We ran transition-state theory on r2SCAN+rVV10 on the reaction MoO2Cl2 → MoO2Cl* + Cl* at a full inhibitor layer of benzaldehyde (bound by benzaldehyde → C7H5O* + ½ H2; 2.0 per nm²), less one molecule per cell, on bare Mo(110) (1.54 nm² cell, gas at 10 Pa) (remark: not checked against measurements; an upper limit; with estimated vibrations) and found that its log10 of the reaction probability per collision (400 °C) is 0.0.
We ran ωB97M-V//r2SCAN+rVV10 on SiCl₄ on the α-cristobalite SiO₂(101) facet with 4.9 OCH₃ moieties per nm² (coverage 0.61 per nm², reacted: split into SiCl3 (on O) and CH3Cl (with CH3 from the surface, unbound), 1 Si-Cl bond opened) (remark: not checked against measurements; other products may be lower) and found that its reactive adsorption energy from the gas (negative if exothermic) is -1.27 eV.
When the reaction PO* → O* + P* on Ir(111) is calculated with optB88-vdW//rev-vdW-DF2 (remark: not checked against measurements), the reaction energy (each species adsorbed separately) is 0.30 eV.
When an interstitial boron atom (Bᵢ) in AlN (defects of charge +3 at 1×10²⁰ cm⁻³, 300 K, single-mode relaxation time approximation, no scattering by free electrons or holes) is calculated with PBEsol (partly with r2SCAN force constants) + T-matrix and Boltzmann transport (remark: the same calculation in r2SCAN missed its lab check on dopants that give free carriers; the defect's scattering is probably a little low; from a small supercell, whose images affect the defect strongly), the phonon frequency (below which 50% of the heat is carried) is 2.8 THz and the phonon mean free path (below which 50% of the heat is carried) is 650 nm.
We ran PBEsol on r2SCAN+rVV10 geometries on a periodic (001) heterostructure of alternating B1-phase SrO and BaO layers (1/1 cation-layer repeat, stress σ = 0, SG P4/mmm, axes a_pc ≤ b_pc) (remark: not checked against measurements; its symmetry isn't settled) and found that its mean Born effective charge of Sr along a is 2.45 e, its mean Born effective charge of Sr along b is 2.45 e, its mean Born effective charge of Sr along c is 2.51 e, its mean Born effective charge of Ba along a is 2.77 e, its mean Born effective charge of Ba along b is 2.77 e and its mean Born effective charge of Ba along c is 2.69 e.
When the etch step (*Si)2(*SiH)GeH + F2(g) → (*Si)2GeHF + *SiHF (F2 breaking the Ge-Si dimer bond; Ge in place of the reacting Si atom) on Si(100)-(2×1):H with one H on each dimer atom (simulation cell with a 1.18 nm² cross-section parallel to the surface) is calculated with rev-vdW-DF2//r2SCAN+rVV10 (remark: not checked against measurements), the reaction energy (from the separated reactants to the product) is -6.68 eV and the reaction energy (from the separated reactants to the product, at the best site found) is -6.84 eV.
When aqueous [Co(C3H6NO2)(H2O)4]⁺ (octahedral, quartet, ligand bound by 1 amine N and 1 carboxyl O; ligand, in any protonation state: L-alaninate) is calculated with ωB97M-V/SMD//B3LYP-D4 with 12 explicit outer waters, the total intrinsic atomic orbital charge on the outer waters is 0.25 e.
When the gas-phase reaction VCl3(NEt2) → VCl3 + NEt2 is calculated with CCSD(T)//PBE0-D3(BJ) (remark: not checked against measurements; the program warned about an electronic state), the bond dissociation enthalpy at 298 K is 312.9 kJ/mol.
When gaseous Nb(NEt2)3 (name: tris(diethylamido)niobium) is calculated with r2SCAN-D4//ωB97X-D3(BJ) (remark: not checked against measurements), the vertical ionization energy is 5.25 eV, the adiabatic ionization energy (the cation is rearranged) is 4.74 eV, the adiabatic electron affinity is 0.28 eV and the anion vertical detachment energy is 0.82 eV.
We ran hybrid DFT (HSE06) on an interstitial sodium atom (Naᵢ) in Si₂CN₄ (Aea2, #41) (remark: this charge state isn't settled) and found that its distance from the Na atom to its nearest neighbour, N (charge -1) is 2.32 Å.
We ran harmonic transition-state theory on optB88-vdW//rev-vdW-DF2 on the reaction Rh(cod)(Cp)* → Rh(cyclo[CH2CH2CHCHCH2CHCHCH])(Cp)* + H* on Rh(111) precovered with 1.3 (Cp) per nm² (1.57 nm² cell, cod: 1,5-cyclooctadiene) (remark: the same calculation in rev-vdW-DF2 missed its lab check on clean surfaces' barriers; may be too fast, as any rise to the separated fragments isn't counted) and found that its log10 of the forward rate constant in s⁻¹ (200 °C) is 7.7, its log10 of the forward rate constant in s⁻¹ (300 °C) is 8.7 and its log10 of the forward rate constant in s⁻¹ (400 °C) is 9.4.
We ran r2SCAN molecular dynamics on one impact of a neutral 8 eV He atom on bare W(100) (incident along the normal, on a line that passes 1.81 Å from W at the top and 1.89 Å from W at the top, slab at 0 K) (remark: not checked against measurements; one trajectory, not a mean) and found that its kinetic energy of the reflected He is 6.24 eV, its share of its energy that the reflected He keeps is 77.9 %, its exit angle of the reflected He (from the normal) is 12 degrees and its scattering angle of the reflected He (from its incident direction) is 168 degrees.
We ran HSE06 on r2SCAN+rVV10 geometries on indium and tantalum co-doped tetragonal-phase HfO₂ (P42/nmc), at 6.25% and 6.25% of cation sites, respectively (fully relaxed, single Hf₂₈In₂Ta₂O₆₄ SQS) (remark: not checked against measurements) and found that its highest filled level relative to the polar Pca21 phase's (aligned at the anions) is -0.10 eV and its lowest empty level relative to the polar Pca21 phase's (aligned at the anions) is -0.07 eV.
When an O atom (bonded to 1 Ga and 3 Zn; 2.73 Å from the defect) at an O vacancy holding one H (charge -1; as H on metal; the missing O was bonded to 2 In and 2 Zn; nearest metals In at 2.0 Å, Zn at 2.0 Å, In at 2.5 Å, Zn at 2.8 Å and Ga at 3.6 Å) in non-crystalline InGaZnO₄ is calculated with DFT (r2SCAN) (remark: not checked against measurements; a learned potential made the glass; it may ionize in a larger cell; metals trap two of the electrons, and in HSE06 such forms are almost never as stable as charge +1; without the cell's charged background, about 0.2 eV higher per unit of positive charge; with the core hole its sign may differ), the initial-state O 1s binding-energy shift (relative to its element's mean in the defect-free film) is 0.20 eV and the initial-state O 1s binding-energy shift (relative to the same atom without the defect) is 0.36 eV.
When TiO₂:Ga (rutile, 2 Ga_Ti + 1 V_O in 8 f.u.) (SnO₂-clamped (110) epitaxial film, most stable arrangement identified, space group P1, ideal rutile axis convention with a ≤ b, fixed-strain monodomain values at 0 K) is calculated with DFT-LDA (remark: the same calculation in r2SCAN+rVV10 missed its lab check; for one orientation of the dopants; the cell is polar, so this may be a frozen ferroelectric's response; r2SCAN+rVV10 missed a lab check of how strain shifts anatase's soft mode; undoped rutile TiO2 comes out much too soft), the polarization induced by 1 MV/cm (normal to the film, in the softer sense) is 2.78 μC/cm² and the energy density stored at 1 MV/cm (normal to the film, in the softer sense) is 1.39 J/cm³.
When the ZrN(100) surface (Fm3̄m, #225) (relaxed 1×1 slab, Zr–N-terminated on both sides, thickness 16.1 Å, interlayer spacing 2.29 Å at the cleavage plane) is calculated with DFT (r2SCAN), the work function is 2.09 eV. In the lab, ZrN (Fm-3m) shows a work function of 3.9 eV.
We ran transition-state theory on HSE06-D3(BJ)//r2SCAN+rVV10 on the reaction O-Hf(OMe)3* + H2O → O-Hf(OH)(OMe)2* + MeOH (co-reactant's ligand exchange; following O-H* + Hf(OMe)4 → O-Hf(OMe)3* + MeOH; the grafted Hf is bonded to two O of the surface) on hydroxylated m-HfO₂(1̄11) (2.3 terminal OH nm⁻², 2.3 bridging OH nm⁻²) (cell cross-section 1.31 nm² parallel to the surface) (remark: r2SCAN+rVV10 missed its lab check on barriers; the barrier may be largely the molecule's release from another site; the products lie above the transition state) and found that its log10 of the rate of crossing the barrier in s⁻¹ (from the gas at 1 Torr, per free site, 300 °C) is 3.4, its log10 of the rate of crossing the barrier in s⁻¹ (from the gas at 1 Torr, per free site, 400 °C) is 3.2, its log10 of the rate constant of crossing the barrier in s⁻¹ (from the adsorbed state, 100 °C) is -0.2, its log10 of the rate constant of crossing the barrier in s⁻¹ (from the adsorbed state, 200 °C) is 2.6, its log10 of the rate constant of crossing the barrier in s⁻¹ (from the adsorbed state, 300 °C) is 4.5 and its log10 of the rate constant of crossing the barrier in s⁻¹ (from the adsorbed state, 400 °C) is 5.8.
When Y,Ta-codoped polar orthorhombic ZrO₂ (Pca2₁) with 6.25% Y and 6.25% Ta on the cation sites ((001)-oriented film at -2% biaxial strain, single Zr₂₈Y₂Ta₂O₆₄ special quasirandom structure) is calculated with r2SCAN+rVV10, the volume per cation site is 33.12 Å³, the mean polar displacement of the anions from their fluorite sites is 0.302 Å and the mean in-plane stress (positive if tensile) is -9.6 GPa.
We ran rev-vdW-DF2 on r2SCAN+rVV10 geometries on one NO molecule in a-C:H (36 at.% H, C₉₆H₅₄) (energetically preferred site in one glass model, centered 1.66 Å from the nearest atom of the unperturbed network, closest approach O–H at 1.96 Å) (remark: not checked against measurements; the glass is a bond-switching model; the search can miss sites where the gas takes an electron or reacts) and found that its solution energy (from the free gas, negative if bound) is -0.09 eV.
When Al (Fm-3m) (under a constant hydrostatic pressure of 8 GPa, in tension along [100], other stresses relaxed, stress and strain counted from the hydrostatic state) is calculated with DFT (r2SCAN) (remark: not checked against measurements; approximate; only a few wavevectors were tested), the true stress at the first instability (by a soft phonon) is 17.2 GPa and the engineering tensile strain at the first instability is 17.1 %.
When the gas-phase dissociative electron attachment e⁻ + SrCp2 → SrCp⁻ + Cp is calculated with r2SCAN-D4//ωB97X-D3(BJ) (remark: not checked against measurements), the thermochemical threshold energy at 0 K is 3.03 eV.
We ran DD-r2SCAN on P on In's site in zinc-blende InP (F-43m) (in its lowest form at each charge) and found that its lowest principal value of the elastic dipole (positive if it expands the crystal) (charge +1, Fermi level at the valence band top) is -7.1 eV, its middle principal value of the elastic dipole (positive if it expands the crystal) (charge +1, Fermi level at the valence band top) is -7.1 eV and its highest principal value of the elastic dipole (positive if it expands the crystal) (charge +1, Fermi level at the valence band top) is 1.3 eV.
We ran HSE06 (relaxed in HSE06) on oxygen interstitial (O_i) in amorphous In-Zn oxide with In:Zn = 1:1 (at a site where it rests at charge 0 as a peroxide ion, with O bonded to Zn at 2.08 Å, In at 2.18 Å, and O bonded to Zn at 1.96 Å, In at 2.19 Å, Zn at 2.36 Å) (remark: a learned potential made the glass; not checked against measurements, and a related check on crystals missed; one site in one model) and found that its transition level below conduction band (0/-1) is 0.31 eV, its transition level below conduction band (-1/-2) is 1.08 eV, its transition level above valence band (0/-2) is 1.47 eV, its transition level above valence band (0/-1) is 1.86 eV and its transition level above valence band (-1/-2) is 1.09 eV.
When the second transition state in the aqueous cleavage of the Si-Si bond of SiF3-SiH3 (a cluster model of silicon) by HF (3 further explicit waters, etchant at 1 mol/L, associative path; at this point: Si-O forms, Si-Si breaks and H transfer) is calculated with B3LYP-D4/C-PCM, the Si-Si distance (bond to the leaving group) is 3.295 Å and the magnitude of the imaginary frequency is 162 cm-1.
We ran r2SCAN+rVV10 on polar orthorhombic (Pca21) Hf0.5Zr0.5O2 with Y on 6.25% of the cation sites, compensating vacancies on 1.56% of the O sites and uncompensated vacancies on 3.12% of the O sites (stress-free, one quasi-random Hf15Zr15Y2O61 cell, uniform polarization reversal with the polar and spacer layers swapping roles) (remark: not checked against measurements; an electronic state is unsure) and found that its energy of the reversed state relative to the start, with the dopants left in place is 19.8 meV per formula unit and its spontaneous polarization (half the charge switched along c) is 44.5 μC/cm².
When a manganese-on-silicon substitution (Mn_Si) in sinoite (Si₂ON₂) (under the most favourable growth conditions for the dopant, Δμ_Mn = -0.56 eV and Δμ_Si = -1.69 eV relative to the elemental phases) is calculated with r2SCAN with HSE06 band edges (remark: not checked against measurements), the formation energy with Fermi level at valence band top (charge +1) is 1.46 eV, the formation energy with Fermi level at valence band top (charge 0) is 3.03 eV, the formation energy with Fermi level at valence band top (charge -1) is 5.71 eV, the formation energy with Fermi level at valence band top (charge -2) is 9.86 eV and the formation energy with Fermi level in mid gap is 2.40 eV.
We ran ωB97M-V//ωB97X-D3(BJ) on removal of one neutral bromine atom from gaseous VO₂Br⁻ to leave VO₂⁻ (remark: not checked against measurements; unsure, as CCSD(T) disagrees; the double hybrid and the other functionals disagree) and found that its dissociation energy at 0 K is 4.70 eV.
When the initial uptake of bis(ethylcyclopentadienyl)ruthenium after the inhibitor trimethylamine (100 Pa; a full layer wherever it stays) on bare Ru(0001) vs. methylated amorphous SiO₂ standing in for SiOCH, σ(Si-CH₃) = 2.8 nm⁻², σ(OH) = 1.4 nm⁻² (precursor pressure of 10 Pa) is calculated with transition-state theory on r2SCAN+rVV10 (no better than guessing on published processes) (remark: this method missed its lab check on sticking probabilities; first steps on ideal surfaces, not a film's selectivity; one patch of a glass that a learned potential made; the slab may have a lower form; this approach missed its lab check on selectivity; uptake on Ru(0001) is rough; uptake on SiOCH may be too high), the log10 of the uptake rate on Ru(0001) over that on SiOCH (250 °C) is 11.2 and the log10 of the uptake rate on Ru(0001) over that on SiOCH (350 °C) is 8.5.
When a Si atom (bonded to 2 O at 1.64 to 1.65 Å and 4 Mo at 2.55 to 2.98 Å; 2.0 Å into the amorphous SiO2 from the electrode's outer plane) in a stack of amorphous SiO2 between Mo(110) electrodes with 1.8 more O per nm² is calculated with r2SCAN ΔSCF (remark: atoms' shifts narrowly missed their lab check; one small model of the interface; the stack has a lower, rebuilt form; the oxide's binding energies are probably too high), the core-level Si 2p binding energy (from the Fermi level, calibrated to one measured line) is 100.61 eV.
When a Ga atom (bonded to 5 O; 3.62 Å from the defect) at interstitial H (charge +1; as a hydroxyl; nearest metals Ga at 2.5 Å, Ga at 2.5 Å, Ga at 2.7 Å, Ga at 3.3 Å and Ga at 3.5 Å) in amorphous In-Ga mixed oxide with a molar In-to-Ga ratio of 1:2 is calculated with DFT (r2SCAN) (remark: not checked against measurements; a learned potential made the glass; without the cell's charged background, about 0.2 eV higher per unit of positive charge; with the core hole its sign may differ), the initial-state Ga 1s binding-energy shift (relative to its element's mean in the defect-free film) is 0.05 eV and the initial-state Ga 1s binding-energy shift (relative to the same atom without the defect) is 0.04 eV.
When the Al₃Sc(111)/N/Al₃Sc(111) contact (L1_2 leads, 8.1 N atoms/nm²) (sequence from the lowest layer up, close-packed rows parallel, top and bottom leads aligned) is calculated with PBEsol + Landauer transport (remark: the same calculation in r2SCAN missed its lab check on sharp joins of pure metals; an idealized interface; a lower structure may exist), the specific resistance is 2.35 fΩ m², the mean electron reflection probability is 55.9 % and the Landauer conductance per area is 0.2385 ×10¹⁵ S/m².
When a hydrogen–vacancy defect pair (Hᵢ–V_Hf) in HfSiO₄ (I4₁/amd, #141) (charge 0, spin 1/2, about C1 symmetry, nucleus: O with 1 Si at 1.70 Å and 1 Hf at 2.40 Å, with the most spin) is calculated with hybrid DFT (HSE06) (remark: this charge is never the stable one), the net p spin on the atom (in its PAW sphere) is 0.701 electrons.